DFT results

According to r²SCAN-D4//PBE0-D3(BJ), the gas-phase reaction Mo(acac)3 + H2 → MoH(acac)2 + Hacac (acac: acetylacetonato) (remark: not checked against measurements; the saddle lies below the separated products; oxidative addition wasn't searched) has an activation enthalpy at 298 K (one step, from separated reactants) of 130.3 kJ/mol.
According to r²SCAN-D4//PBE0-D3(BJ), the gas-phase reaction Ti(OEt)4 + HF → TiF(OEt)3 + EtOH (remark: not checked against measurements; the reactants first form a complex; the barrier from the reactants' complex may be much higher) has an activation enthalpy at 298 K (one step, from separated reactants) of -42.7 kJ/mol.
At the PW6B95-D3(BJ)//ωB97X-D3(BJ) level, the reaction Al(CH3)2Cl(g) + SiHCl3(g) → Al(SiCl3)(CH3)2(g) + HCl(g) (remark: not checked against measurements; the saddle lies below the separated products) shows an activation enthalpy at 298 K (from separated reactants, singlet path) of 146.2 kJ/mol.
According to r²SCAN-D4//ωB97X-D3(BJ), the gas-phase reaction Ru(tmm)(CO)2 + Si(OH)(CH3)(OSiH3)2 → RuH(OSi(CH3)(OSiH3)2)(tmm)(CO)2 (second reactant: a molecular model of a silanol beside a methyl; surface modeled: a low-k organosilicate; tmm: trimethylenemethane) (remark: not checked against measurements) has an activation enthalpy at 298 K (from separated reactants, triplet path) of 183.9 kJ/mol.
At the r²SCAN-D4//PBE0-D3(BJ) level, the gas-phase reaction Mg(OiPr)2 → Mg(OH)(OiPr) + propene (remark: not checked against measurements) shows an activation enthalpy at 298 K (one step) of 248.9 kJ/mol.
According to ωB97M(2)//PBE0-D3(BJ), the gas-phase reaction SiMe3(OMe) + H2O → SiMe2(OH)(OMe) + CH4 (remark: not checked against measurements; the barrier from the reactants' complex may be much higher) has an activation enthalpy at 298 K (one step, from separated reactants) of 185.3 kJ/mol.
At the ωB97M-V//PBE0-D3(BJ) level, the gas-phase reaction InH2(OH) → InH + H2O (remark: not checked against measurements) shows an activation enthalpy at 298 K (one step) of 193.9 kJ/mol, a Gibbs energy of activation at 298 K and 1 bar (one step) of 192 kJ/mol, a Gibbs energy of activation at 500 K and 1 bar (one step) of 190 kJ/mol and a Gibbs energy of activation at 700 K and 1 bar (one step) of 189 kJ/mol.
According to r²SCAN-D4//PBE0-D3(BJ), the gas-phase reaction SnMe3(NHiPr) → SnMe3(NH2) + propene (remark: not checked against measurements) has an activation enthalpy at 298 K (one step) of 248.7 kJ/mol.
At the r²SCAN-D4//ωB97X-D3(BJ) (ωB97X-V for some structures) level, the gas-phase reaction MoOF4 + Si(OH)(CH3)(OSiH3)2 → MoO(OSi(CH3)(OSiH3)2)F3 + HF (second reactant: a molecular model of a silanol beside a methyl; surface modeled: a low-k organosilicate) (remark: not checked against measurements) shows an activation enthalpy at 298 K (from separated reactants, singlet path) of -5.6 kJ/mol.
According to ωB97M(2)//PBE0-D3(BJ), the gas-phase reaction VO(NMe2)3 → V(O)H(NMe2)2 + MeN=CH2 (remark: not checked against measurements) has an activation enthalpy at 298 K (one step) of 209.1 kJ/mol.
According to ωB97M(2)//PBE0-D3(BJ), the gas-phase reaction Ir(thd)(C2H4)2 + H2 → IrH(C2H4)2 + Hthd (thd: 2,2,6,6-tetramethyl-3,5-heptanedionato) (remark: not checked against measurements; the saddle lies below the separated products; oxidative addition wasn't searched) has an activation enthalpy at 298 K (one step, from separated reactants) of 129.4 kJ/mol.
According to PW6B95-D3(BJ)//ωB97X-D3(BJ), the gas-phase reaction SiCl(CH3)3 + Si(OH)(NH2)3 → Si(CH3)3(OSi(NH2)3) + HCl (second reactant: a molecular model of a silanol on nitride; surface modeled: silicon nitride) (remark: not checked against measurements) has an activation enthalpy at 298 K (from separated reactants, singlet path) of 86.4 kJ/mol.
At the ωB97M-V//ωB97X-D3(BJ) level, the gas-phase reaction Si(OCH3)3(CH2CH2CH3) + SiH(OSiH3)3 → Si(OCH3)2(CH2CH2CH3)(Si(OSiH3)3) + CH3OH (second reactant: a molecular model of a hydride; surface modeled: silica) (remark: not checked against measurements) shows an activation enthalpy at 298 K (from separated reactants, singlet path) of 242.8 kJ/mol.
According to ωB97M(2)//PBE0-D3(BJ), the gas-phase reaction RuHF2 → RuF + HF (remark: not checked against measurements; the saddle lies below the separated products) has an activation enthalpy at 298 K (one step) of 148.8 kJ/mol.
According to r²SCAN-D4//PBE0-D3(BJ), the gas-phase reaction Zr(tBu)(OMe)3 → ZrH(OMe)3 + Me2C=CH2 (remark: not checked against measurements) has an activation enthalpy at 298 K (one step) of 125.8 kJ/mol.
At the rev-vdW-DF2//PBE0-D3(BJ) level, the gas-phase reaction Ni(CH2CHCH2)Cp → NiHCp + CH2CCH2 (remark: the same calculation in ωB97M-V missed its lab check on main-group barriers; the saddle lies below the separated products; a bond opens before this saddle, over an unknown barrier; the products need a change of spin) shows an activation enthalpy at 298 K (one step) of 123.4 kJ/mol.
At the r²SCAN+rVV10//PBE0-D3(BJ) level, the gas-phase reaction AlH(CH3)Cl → Al(CH2)Cl + H2 (remark: the same calculation in ωB97M-V missed its lab check on main-group barriers; the saddle lies below the separated products) shows an activation enthalpy at 298 K (one step) of 290.4 kJ/mol.
At the ωB97M-V//PBE0-D3(BJ) level, the gas-phase reaction TeH(nPr) → TeH2 + propene (remark: not checked against measurements; spin-contaminated) shows an activation enthalpy at 298 K (one step) of 216.8 kJ/mol, a Gibbs energy of activation at 298 K and 1 bar (one step) of 209 kJ/mol, a Gibbs energy of activation at 500 K and 1 bar (one step) of 204 kJ/mol and a Gibbs energy of activation at 700 K and 1 bar (one step) of 200 kJ/mol.
At the PW6B95-D3(BJ)//ωB97X-D3(BJ) level, the gas-phase ligand exchange AlH(CH3)2 + Si2H6 → AlH2(CH3) + CH3SiH2SiH3 (remark: not checked against measurements) shows an activation enthalpy at 298 K (from separated reactants, singlet path) of 76.1 kJ/mol.
At the ωB97M(2)//PBE0-D3(BJ) level, the gas-phase reaction GeH4 + NH3 → GeH3(NH2) + H2 (remark: not checked against measurements; the barrier from the reactants' complex may be much higher) shows an activation enthalpy at 298 K (one step, from separated reactants) of 218.3 kJ/mol.
At the optB88-vdW//PBE0-D3(BJ) level, the gas-phase reaction SiHF3 → SiF2 + HF (remark: the same calculation in ωB97M-V missed its lab check on main-group barriers) shows an activation enthalpy at 298 K (one step) of 326.9 kJ/mol.
At the PBE0-D3(BJ) level, the gas-phase reaction Ti(OiPr)4 + H2 → TiH(OiPr)3 + iPrOH (remark: not checked against measurements; the saddle lies below the separated products) shows an activation enthalpy at 298 K (one step, from separated reactants) of 134.3 kJ/mol and an activation entropy at 298 K and 1 bar (one step, from separated reactants) of -116 J/(mol K).
According to ωB97M-V//PBE0-D3(BJ), the gas-phase reaction SnEt4 → SnHEt3 + C2H4 (remark: not checked against measurements) has an activation enthalpy at 298 K (one step) of 314.1 kJ/mol, a Gibbs energy of activation at 298 K and 1 bar (one step) of 315 kJ/mol, a Gibbs energy of activation at 500 K and 1 bar (one step) of 313 kJ/mol and a Gibbs energy of activation at 700 K and 1 bar (one step) of 311 kJ/mol.
At the ωB97M(2)//PBE0-D3(BJ) level, the gas-phase reaction Zr(OEt)4 + HF → ZrF(OEt)3 + EtOH (remark: not checked against measurements; the reactants first form a complex; the barrier from the reactants' complex may be much higher) shows an activation enthalpy at 298 K (one step, from separated reactants) of -40.1 kJ/mol.
According to r²SCAN-D4//ωB97X-D3(BJ), the gas-phase abstraction reaction of Cl atoms with AlH(CH3)2 to give AlH(CH2)(CH3) and HCl (remark: the same calculation in ωB97M-V missed its lab check on activation energies; the saddle lies below the separated products) has an activation enthalpy at 298 K (from separated reactants, doublet path) of -65.6 kJ/mol.
At the ωB97M(2)//PBE0-D3(BJ) level, the gas-phase reaction NH2CH2CH2NH2 → CH2CHNH2 + NH3 (remark: the same calculation in ωB97M-V missed its lab check on main-group barriers) shows an activation enthalpy at 298 K (one step) of 301.4 kJ/mol.
At the PW6B95-D3(BJ)//ωB97X-D3(BJ) level, the gas-phase reaction HN(CH3)2 + Si(NH2)(OSiH3)3 → NH3 + Si(OSiH3)3(N(CH3)2) (second reactant: a molecular model of an amino group on oxide; surface modeled: silicon oxynitride) (remark: not checked against measurements; part of the path wasn't followed, so the barrier may be higher) shows an activation enthalpy at 298 K (from separated reactants, singlet path) of 86.0 kJ/mol.
At the r²SCAN-D4//PBE0-D3(BJ) level, the gas-phase reaction PEt3 + H2O → PEt2(OH) + C2H6 (remark: not checked against measurements; the barrier from the reactants' complex may be much higher) shows an activation enthalpy at 298 K (one step, from separated reactants) of 278.8 kJ/mol.
At the PBE0-D3(BJ)//ωB97X-D3(BJ) (ωB97X-V for some structures) level, the gas-phase oxidative addition Ru(cymene) + NH3 → RuH(cymene)(NH2) (cymene: p-cymene) (remark: the same calculation in ωB97M-V missed its lab check on activation energies) shows an activation enthalpy at 298 K (from separated reactants, singlet path) of 14.5 kJ/mol.
At the CCSD(T)//PBE0-D3(BJ) level, the gas-phase reaction Zn(nBu)Cl → ZnHCl + C4H8 (C4H8: 1-butene) (remark: not checked against measurements) shows an activation enthalpy at 298 K (one step) of 197.9 kJ/mol.
At the PBE0-D3(BJ) level, the gas-phase reaction BHF2 → BF + HF (remark: the same calculation in ωB97M-V missed its lab check on main-group barriers) shows an activation enthalpy at 298 K (one step) of 418.6 kJ/mol and an activation entropy at 298 K and 1 bar (one step) of 15 J/(mol K).
At the ωB97M-V//ωB97X-D3(BJ) level, the abstraction AlH(CH3)2(g) + NH2(g) → AlH(CH2)(CH3)(g) + NH3(g) (remark: this method missed its lab check on activation energies) shows an activation enthalpy at 298 K (from separated reactants, doublet path) of -32.5 kJ/mol.